When La6ReCl10 (P1, triclinic) is calculated with r2SCAN+rVV10, the magnetic moment is 0.00 μB/atom. We ran r²SCAN on InGaIrO6 (P-31c, trigonal) and found that its magnetic moment is 0.00 μB/atom. We ran r²SCAN on LaSn (Cmcm, orthorhombic) and found that its magnetic moment is 0.00 μB/atom. We ran r2SCAN+rVV10 on neptunyl(VI) fluoride (R-3m, rhombohedral) and found that its magnetic moment is 0.20 μB/atom. We ran r²SCAN on Sc4MgC2Se (P-6m2, hexagonal) and found that its magnetic moment is 0.00 μB/atom. We ran r²SCAN on BaBi(PO4)2 (P-3, trigonal) and found that its magnetic moment is 0.00 μB/atom. We ran r2SCAN+U on Ba2CuIr3O12 (P-1) and found that its magnetic moment is 0.01 μB/atom. We ran r2SCAN+U+rVV10 on In2CrSnBr6 (P-1, triclinic) and found that its magnetic moment is 0.40 μB/atom. When Ba4AgAu (C2/c, monoclinic) is calculated with r2SCAN+rVV10, the magnetic moment is 0.00 μB/atom. When K2RhF8 (C2/m, monoclinic) is calculated with r²SCAN, the magnetic moment is 0.00 μB/atom. When Ba3AlO4 (Pnma, orthorhombic) is calculated with r²SCAN, the magnetic moment is 0.00 μB/atom. We ran r²SCAN on BiU2O2 (I4/mmm, tetragonal) and found that its magnetic moment is 1.00 μB/atom. When Sr4IrCl3 (P2/c, monoclinic) is calculated with r2SCAN+rVV10, the magnetic moment is 0.00 μB/atom. We ran r2SCAN+U+rVV10 on MnOF2 (P-1, triclinic) and found that its magnetic moment is 0.00 μB/atom. When UFe5Si3 (P4/mmm, tetragonal) is calculated with r²SCAN, the magnetic moment is 0.93 μB/atom. When Sr2CaMg2 (P2_1/m, monoclinic) is calculated with r²SCAN, the magnetic moment is 0.00 μB/atom.